Calculated properties

Formula & Symmetry & System & Theory & Remark & Result \\
\hline
KNaC2 & Pnma & - & DFT-LDA & - & calculated smallest direct gap 3.990 eV \\
RhCo2Ag & P3m1 & Ni substituting for Co (next to 9 Co and 3 Rh), 1 in 18 & r2SCAN+rVV10 & doubtful: the cells may differ in a second way, such as a distortion that only some of them made, so their differences needn't come from the stated change & density of states within about 0.4 eV of the Fermi level 0.740 states/eV per atom \\
MgP2Zn2 & P-3m1 & (11-20) face, 7.8 Å film & HSE06 hybrid DFT & - & electron affinity 3.37 eV \\
GaAl2P3 & P3m1 & B substituting for Ga (site 2 of 2), 1 in 8 & r2SCAN meta-GGA & - & substitution energy 1.61 eV \\
OSeTe & P2_1/m & Sb substituting for Se (Sb_Se), 1 in 8 & r2SCAN+D3(BJ) & - & lattice constant a 4.344 Å; lattice constant b 3.754 Å; lattice constant c 7.877 Å; mean distance from the doped site to its 2 nearest neighbours 2.876 Å; change in volume per atom 2.671 % \\
TaCu5 & P4/mmm & (101) surface, 10.5 Å film & r2SCAN meta-GGA & - & work function 4.50 eV \\
GaScY & - & (100) slab, about 8 Å thick (on the ordered crystal's own axes), with Al for the outermost Ga & DFT (PBEsol) & - & density of states within about 0.2 eV of the Fermi level 1.489 states/eV per atom \\
delafossite CuGaO2 & R-3m & Mn substituting for Cu, 25% Mn & M08-HX & - & net spin moment of the cell 4 μB; largest spin moment on one atom 3.889 μB \\